| crystal | space group | method | result |
|---|---|---|---|
| InLaPo2 | Amm2 | PET-MAD-S 1.6 (machine-learned potential) | arithmetic mean of the Voigt and Reuss shear moduli 24.20 GPa; modulus of elasticity (Hill average) 61.42 GPa; isotropic Poisson ratio (VRH) 0.269; polycrystalline P-wave velocity 3.029 km s⁻¹; polycrystalline transverse sound velocity 1.703 km s⁻¹; Debye characteristic temperature from elastic data 175.2 K |
| NbCoSi | P-62m | MACE-MPA-0 (machine-learned potential) | arithmetic mean of the Voigt and Reuss shear moduli 106.8 GPa; modulus of elasticity (Hill average) 275.6 GPa; c11 316.7 GPa; c12 142.9 GPa; c13 185.5 GPa; c33 325.3 GPa |
| Ni4Co8WTaTi2 | Fmm2 | PET-OMat-S (machine-learned potential) | arithmetic mean of the Voigt and Reuss shear moduli 115.6 GPa; modulus of elasticity (Hill average) 293.6 GPa; maximum zone-centre phonon frequency ω_max of the modelled cell 284.5 cm^-1; excess enthalpy over a mechanical mixture of Pmm2 TiTaCo4Ni2 and Pmm2 TiWCo4Ni2 -1.529 meV per atom; isotropic Poisson ratio (VRH) 0.270; polycrystalline P-wave velocity 5.952 km s⁻¹ |
| AlCu2Ba | P6_3/mmc | PET-OMat-S (machine-learned potential) | arithmetic mean of the Voigt and Reuss shear moduli 19.64 GPa; modulus of elasticity (Hill average) 51.62 GPa; c11 103.1 GPa; c12 37.95 GPa; c13 17.83 GPa; c33 74.41 GPa |
| Mg3Zn2CdS3Se3 | Cm | PET-OMAD-S (machine-learned potential) | arithmetic mean of the Voigt and Reuss shear moduli 18.74 GPa; modulus of elasticity (Hill average) 50.53 GPa; maximum zone-centre phonon frequency ω_max of the modelled cell 351.6 cm^-1; excess enthalpy over a mechanical mixture of Cm MgZnSSe and Cm MgCdSSe 5.212 meV per atom; isotropic Poisson ratio (VRH) 0.348; polycrystalline P-wave velocity 4.579 km s⁻¹ |
| InGa2P2Sb | Imm2 | PBEsol | arithmetic mean of the Voigt and Reuss shear moduli 33.83 GPa; modulus of elasticity (Hill average) 86.46 GPa; isotropic Poisson ratio (VRH) 0.278; Vickers hardness (empirical model) 5.109 GPa; polycrystalline P-wave velocity 4.705 km s⁻¹; polycrystalline transverse sound velocity 2.610 km s⁻¹ |
| SrCuCrAs2 | I-4m2 | MACE-MPA-0 (machine-learned potential) | arithmetic mean of the Voigt and Reuss shear moduli 23.00 GPa; modulus of elasticity (Hill average) 60.11 GPa; c11 99.04 GPa; c12 25.12 GPa; c13 40.92 GPa; c33 60.88 GPa |
| AlGa4Sb3Se3 | Pmm2 | PET-OMat-S (machine-learned potential) | arithmetic mean of the Voigt and Reuss shear moduli 19.25 GPa; modulus of elasticity (Hill average) 48.05 GPa; maximum zone-centre phonon frequency ω_max of the modelled cell 314.8 cm^-1; excess enthalpy over a mechanical mixture of Pmm2 Al5Sb3Se3 and Pmm2 Ga5Sb3Se3 23.50 meV per atom; isotropic Poisson ratio (VRH) 0.248; polycrystalline P-wave velocity 3.520 km s⁻¹ |
| SrSnF6 | Fm-3m | SevenNet-l3i5 (machine-learned potential) | arithmetic mean of the Voigt and Reuss shear moduli 16.14 GPa; modulus of elasticity (Hill average) 43.33 GPa; c11 117.8 GPa; c12 9.74 GPa; c44 4.92 GPa; isotropic Poisson ratio (VRH) 0.342 |
| Ga2SiS | I-42d | PBEsol | arithmetic mean of the Voigt and Reuss shear moduli 35.58 GPa; modulus of elasticity (Hill average) 91.07 GPa; c11 99.04 GPa; c12 56.57 GPa; c13 51.36 GPa; c33 103.7 GPa |
| Ti6C3SO | C2 | MACE-MPA-0 (machine-learned potential) | arithmetic mean of the Voigt and Reuss shear moduli 107.3 GPa; modulus of elasticity (Hill average) 265.5 GPa; maximum zone-centre phonon frequency ω_max of the modelled cell 589.0 cm^-1; excess enthalpy over a mechanical mixture of C2/m Ti6C3O2 and C2/m Ti6C3S2 49.08 meV per atom; isotropic Poisson ratio (VRH) 0.237; polycrystalline P-wave velocity 8.147 km s⁻¹ |
| Ni3Co | P63/mmc | MACE-MPA-0 (machine-learned potential) | arithmetic mean of the Voigt and Reuss shear moduli 96.74 GPa; modulus of elasticity (Hill average) 252.2 GPa; c11 361.9 GPa; c12 162.3 GPa; c13 122.6 GPa; c33 386.7 GPa |
| Ni3Co8Fe | P-31m | PET-OMat-S (machine-learned potential) | arithmetic mean of the Voigt and Reuss shear moduli 92.54 GPa; modulus of elasticity (Hill average) 232.0 GPa; c11 292.1 GPa; c12 112.8 GPa; c13 68.01 GPa; c33 329.7 GPa |
| Re4USc | P6_3mc | MACE-MPA-0 (machine-learned potential) | arithmetic mean of the Voigt and Reuss shear moduli 27.82 GPa; modulus of elasticity (Hill average) 80.24 GPa; maximum zone-centre phonon frequency ω_max of the modelled cell 235.4 cm^-1; isotropic Poisson ratio (VRH) 0.442; polycrystalline P-wave velocity 4.109 km s⁻¹; polycrystalline transverse sound velocity 1.323 km s⁻¹ |
| PbGe3Se4 | Pm | r2SCAN+rVV10 | arithmetic mean of the Voigt and Reuss shear moduli 16.73 GPa; modulus of elasticity (Hill average) 42.21 GPa; excess enthalpy over a mechanical mixture of R-3m GeSe and R-3m PbSe 35.00 meV per atom; isotropic Poisson ratio (VRH) 0.261 |
| CrSc3S6 | R-3 | PBEsol | arithmetic mean of the Voigt and Reuss shear moduli 45.18 GPa; modulus of elasticity (Hill average) 111.2 GPa; c11 125.0 GPa; c12 36.07 GPa |
| InAgTe2 | I-42d | r2SCAN | arithmetic mean of the Voigt and Reuss shear moduli 14.28 GPa; modulus of elasticity (Hill average) 38.46 GPa; c11 53.22 GPa; c12 35.59 GPa; c13 36.20 GPa; c33 53.00 GPa |
| TiCo4Ni4 | I4/mmm | SevenNet-0 (machine-learned potential) | arithmetic mean of the Voigt and Reuss shear moduli 64.38 GPa; modulus of elasticity (Hill average) 168.9 GPa; c11 273.0 GPa; c12 68.37 GPa; c13 116.9 GPa; c33 196.3 GPa |
| SnZrBa2O6 | Fm-3m | CHGNet 0.3.0 (machine-learned potential) | arithmetic mean of the Voigt and Reuss shear moduli 61.21 GPa; modulus of elasticity (Hill average) 158.2 GPa; isotropic Poisson ratio (VRH) 0.292; polycrystalline P-wave velocity 5.699 km s⁻¹; polycrystalline transverse sound velocity 3.090 km s⁻¹; Debye characteristic temperature from elastic data 415.9 K |
| RuTa2Si2 | C2/m | SevenNet-l3i5 (machine-learned potential) | arithmetic mean of the Voigt and Reuss shear moduli 67.22 GPa; modulus of elasticity (Hill average) 182.4 GPa; isotropic Poisson ratio (VRH) 0.357; polycrystalline P-wave velocity 5.185 km s⁻¹; polycrystalline transverse sound velocity 2.445 km s⁻¹; Debye characteristic temperature from elastic data 329.7 K |
| Zn3Cd3Te3SSe2 | Cm | PBEsol | arithmetic mean of the Voigt and Reuss shear moduli 19.43 GPa; modulus of elasticity (Hill average) 51.68 GPa; excess enthalpy over a mechanical mixture of Cm Cd3Zn3S4Se2 and Cm Cd3Zn3Te4Se2 18.57 meV per atom; isotropic Poisson ratio (VRH) 0.330; polycrystalline P-wave velocity 3.687 km s⁻¹; polycrystalline transverse sound velocity 1.858 km s⁻¹ |
| Hf9Mg2CaN3 | P-3m1 | SevenNet-0 (machine-learned potential) | arithmetic mean of the Voigt and Reuss shear moduli 64.01 GPa; modulus of elasticity (Hill average) 168.3 GPa; maximum zone-centre phonon frequency ω_max of the modelled cell 537.3 cm^-1; excess enthalpy over a mechanical mixture of Pm-3m MgHf3N and Pm-3m CaHf3N 9.193 meV per atom; isotropic Poisson ratio (VRH) 0.314; polycrystalline P-wave velocity 4.812 km s⁻¹ |
| ordered Zr0.5Ti0.5FeH | C2/m | PET-OMat-S (machine-learned potential) | arithmetic mean of the Voigt and Reuss shear moduli 59.84 GPa; modulus of elasticity (Hill average) 158.5 GPa; maximum zone-centre phonon frequency ω_max of the modelled cell 1220 cm^-1; excess enthalpy over a mechanical mixture of Pmma TiFeH and Pmma ZrFeH 22.39 meV per atom; isotropic Poisson ratio (VRH) 0.324; polycrystalline P-wave velocity 5.853 km s⁻¹ |
| ordered Cd0.8Hg0.2S0.4Se0.6 | R3m | PBEsol | arithmetic mean of the Voigt and Reuss shear moduli 15.63 GPa; modulus of elasticity (Hill average) 42.87 GPa; c11 81.32 GPa; c12 44.86 GPa; c13 39.86 GPa; c33 86.91 GPa |
| Nb3K2RbO9 | P3m1 | SevenNet-0+D3(BJ) (machine-learned potential) | arithmetic mean of the Voigt and Reuss shear moduli 29.55 GPa; modulus of elasticity (Hill average) 81.88 GPa; maximum zone-centre phonon frequency ω_max of the modelled cell 858.7 cm^-1; excess enthalpy over a mechanical mixture of R3m KNbO3 and R3m RbNbO3 0.653 meV per atom; isotropic Poisson ratio (VRH) 0.385; polycrystalline P-wave velocity 5.743 km s⁻¹ |
| MoLiNa2O3F3 | R3 | PBEsol | arithmetic mean of the Voigt and Reuss shear moduli 25.16 GPa; modulus of elasticity (Hill average) 64.87 GPa; c11 89.27 GPa; c12 33.41 GPa; c13 32.77 GPa; c33 84.85 GPa |
| Ga3RuCa2 | P6_3/mmc | PET-OMAD-S (machine-learned potential) | arithmetic mean of the Voigt and Reuss shear moduli 39.76 GPa; modulus of elasticity (Hill average) 100.0 GPa; c11 104.2 GPa; c12 36.94 GPa; c13 52.42 GPa; c33 141.9 GPa |
| double perovskite CrCa2SbO6 | - | MACE-MPA-0 (machine-learned potential) | arithmetic mean of the Voigt and Reuss shear moduli 82.65 GPa; modulus of elasticity (Hill average) 209.4 GPa; isotropic Poisson ratio (VRH) 0.267; polycrystalline P-wave velocity 7.313 km s⁻¹; polycrystalline transverse sound velocity 4.125 km s⁻¹; Debye characteristic temperature from elastic data 597.3 K |
| Cr2MoAu12 | I4/m | PET-OMat-S (machine-learned potential) | arithmetic mean of the Voigt and Reuss shear moduli 34.96 GPa; modulus of elasticity (Hill average) 94.00 GPa; c11 134.0 GPa; c12 66.90 GPa; c13 93.32 GPa; c33 141.8 GPa |
| ZnMg2O3 | P2/m | PBEsol | arithmetic mean of the Voigt and Reuss shear moduli 103.9 GPa; modulus of elasticity (Hill average) 258.7 GPa; isotropic Poisson ratio (VRH) 0.245; polycrystalline P-wave velocity 8.066 km s⁻¹; polycrystalline transverse sound velocity 4.686 km s⁻¹; Debye characteristic temperature from elastic data 731.5 K |
| ZnSiO3 | Pnma | MACE-MPA-0 (machine-learned potential) | arithmetic mean of the Voigt and Reuss shear moduli 127.8 GPa; modulus of elasticity (Hill average) 324.3 GPa; maximum zone-centre phonon frequency ω_max of the modelled cell 802.7 cm^-1; isotropic Poisson ratio (VRH) 0.268; polycrystalline P-wave velocity 8.597 km s⁻¹; polycrystalline transverse sound velocity 4.837 km s⁻¹ |
| Ti3V2C5 | C2/m | PET-OMAD-S (machine-learned potential) | arithmetic mean of the Voigt and Reuss shear moduli 160.2 GPa; modulus of elasticity (Hill average) 393.9 GPa; isotropic Poisson ratio (VRH) 0.230; polycrystalline P-wave velocity 9.187 km s⁻¹; polycrystalline transverse sound velocity 5.444 km s⁻¹; Debye characteristic temperature from elastic data 851.0 K |